DFT results

the reaction SiH2I2* → SiHI2* + H* on Mo(111) | optB88-vdW//rev-vdW-DF2 (remark: not checked against measurements) | reaction energy (each species adsorbed separately) -2.17 eV
CH2C* dissociation into CH2* and C* on Ru(10-11) | rev-vdW-DF2 (remark: not checked against measurements) | reaction energy (each species adsorbed separately) -0.44 eV